Simulation summary

compound, space group, functional, result
HfI₂S₂, C2/m, hybrid DFT (HSE06), computed min. direct gap 2.42 eV
N₂ScTa, P6₃/mmc, DFT (r2SCAN), net spin moment 0.00 μB per atom
YBiAl2O6, R3, hybrid DFT (HSE06), computed E_gap 4.28 eV
1T-Se₂Ti, -, DFT (r2SCAN), spectral bandwidth of optical hyperbolicity 0.08 eV; C* value in CIELAB colour space 17; L* value 66; a* (CIE 1976 L*a*b*) 15; CIE b* 8; plasma energy (minimum over polarisation directions) 0.93 eV
Cl₅K₃NRe, P1, rev-vdW-DF2, volume per atom 25.9 Å3/atom
LiMoO3, R3c, DFT (r2SCAN), crystal density 4.90 g/cm3; energy relative to the most stable decomposition products 68 meV atom⁻¹; cohesive energy per atom 5.34 eV atom⁻¹; electronic density of states at the Fermi level N(EF) 0.29 per eV per atom
CuScSe₂, P3m1, DFT (r2SCAN), "highest piezoelectric coupling k² for thickness-longitudinal vibration 0.9 %; maximum longitudinal piezoelectric coefficient d33 5.5 pC/N; e33,max 0.46 C/m2; largest thin-film transverse piezoelectric coefficient e31,f 0.38 C/m2; g33,max 29.2 mV m/N; maximum energy harvesting figure of merit e31,f²/ε 0.7 GPa"
D023 Al₃Hf, I4/mmm, "PBEsol, quasi-harmonic to first order", "average linear thermal expansion coefficient at 300 K (PBEsol) 10.7 ppm/°C; mean linear CTE (300–1000 K, PBEsol) 11.6 ppm/°C; GGA-PBEsol mean Grüneisen coefficient at 300 K 1.57"